DFT results

- Ti_Al substitutional defect at the Σ11 (113)/[1-10] symmetric tilt GB in L1₂ Al₃Sc, solute coverage 0.9 atoms/nm²: RPBE (remark: not checked against measurements) segregation energy relative to the equivalent site in bulk Al₃Sc (negative if bound), most stable site -0.19 eV